Computed values

## rhombohedral NaGdSe$_{2}$ (R$\bar{3}$m)
r2SCAN+rVV10 results
calculated band gap: 2.22 eV

## monoclinic SrMg$_{3}$Si$_{2}$ (C2/m)
r²SCAN results
averaged Sr self-IFC: 54 N/m
averaged Mg self-IFC: 73 N/m
averaged Si self-IFC: 88 N/m